Calculated properties

| compound | space group | functional | volume per atom [A^3/atom] |
|---|---|---|---|
| tetragonal TiNi6Sb (titanium nickel antimonide) | P4/mmm | r2SCAN | 12 |